First-principles data

a film of CaMg2 on H-terminated diamond (111) was studied in r²SCAN, where its interfacial energy per unit area (γ_int) equals -0.36 J/m^2.
Pmmn Cu3Ge(100) on P212121 Ag2SiO3(010) was studied in r2SCAN+rVV10, where its shortest interfacial contact distance equals 1.97 angstrom and its interface dipole Δ equals -0.15 eV.
(100)-oriented PtGe2 contact on (001)-oriented germanium, with gallium substituted for germanium at the interface (1.55×10¹⁴ per cm²) was studied in r²SCAN (remark: the Fermi level reaches a band edge; an idealized interface; this method failed its lab check), where its barrier height for electrons (Φ_B,n) equals 0.48 eV and its hole barrier height equals -0.13 eV.
Within r2SCAN+rVV10, a Pm-3m MgAu (110)/P-4m2 AlInP2 (112) [zincblende (110)] stack (remark: this method failed a lab check: work of separation) is found to have a work of separation W_sep of 1.35 J/m^2.
Within r2SCAN+rVV10 with HSE06 band edges, the I-42d CuAlTe2 (110)/F-43m InAs (110) heterointerface is found to have a valence-band offset (film minus the substrate) of -0.07 eV.
Ag (001) on top of BaO-terminated BaTiO3 (001) was studied in r2SCAN+rVV10 (remark: this method failed a lab check: a work of adhesion's change between two substrates), where its work of separation W_sep equals 0.54 J/m^2, its adhesion energy W_ad (capped at twice the metal's surface energy) equals 0.54 J/m^2 and its equilibrium contact angle equals 126 deg.
Within r2SCAN with HSE06 band edges, Mo2C on InAlP2(001) (remark: this method failed a lab check: a barrier's change between two contacts on one III–V crystal; this method failed a lab check: a barrier's change between two nitrides or other such compounds on Si or Ge) is found to have an n-type barrier height of 1.10 eV and a p-type barrier height of 1.13 eV.
Fm-3m TaN(100) on P-3m1 HfS2(0001) was studied in r2SCAN+rVV10, where its shortest interfacial contact distance equals 2.60 angstrom and its interface dipole Δ equals -2.03 eV.
Within r²SCAN, the crystalline W3HfC4–a-ZrO2 interface, interfacial oxygen 7 nm⁻² (remark: a learned potential made the glass; this method failed its lab check) is found to have an EWF of 4.034 eV.
an I-42m Ag2BaGeS4 (001)/P2/c MgWO4 (010) stack was studied in r2SCAN+rVV10, where its work of separation W_sep equals 0.49 J/m^2, its shortest interfacial contact distance equals 2.61 angstrom and its interface dipole Δ equals -0.15 eV.
P41212 TeO2(100) on Fm-3m Ni(100) was studied in r2SCAN+rVV10 (remark: this method missed its lab check), where its ion-clamped dielectric constant of the film perpendicular to its plane equals 5.02.
Within r2SCAN+rVV10 with HSE06 band edges, a ZrNCl/In2Se3-oct heterobilayer (remark: this method failed a lab check: barrier for holes) is found to have a valence-band offset (bottom layer minus the top layer) of 0.503 eV.